First-principles data

Calculations on monoclinic C3 Hf4 P3 Ti2 (C2/c, No. 15) with r2SCAN yield a calculated bandgap of 0.00 eV.

Calculations on YbGeBr4 (P2/m) with HSE06 yield a calculated bandgap of 1.98 eV.

With HSE06, we obtain for monoclinic C6H8N2O4S (P2_1/m, No. 11) a calculated bandgap of 4.61 eV.

With HSE06, we obtain for C14H16N2S4 (C2/c) a calculated bandgap of 4.39 eV.

As measured, RbCdAuS2 (orthorhombic) has a band gap of 2.81 eV. With r2SCAN+rVV10, we obtain for RbCdAuS2 (P2/c) a calculated bandgap of 2.35 eV.

With GW (G0W0 from r2SCAN), we obtain for orthorhombic N1 O3 P1 Sr2 (Pnma, No. 62) a calculated bandgap of 6.25 eV.

Calculations on tetragonal In4 Mg9 (I4/m, No. 87) with r2SCAN yield a calculated bandgap of 0.00 eV.

With HSE06, we obtain for trigonal Ba1 Ir1 O6 Pt1 (P312, No. 149) a calculated bandgap of 1.31 eV.

Calculations on monoclinic C12H10Cl2N2S2 (Cc, No. 9) with HSE06 yield a calculated bandgap of 3.38 eV.

With HSE06, we obtain for tetragonal Bi1 Ce2 N1 O1 (I-4m2, No. 119) a calculated bandgap of 0.00 eV.

Calculations on monoclinic Cl1 La2 N1 O1 (C2/m, No. 12) with HSE06 yield a calculated bandgap of 3.21 eV.

With r2SCAN, we obtain for C2HN3 (Cmc21) a calculated bandgap of 4.99 eV.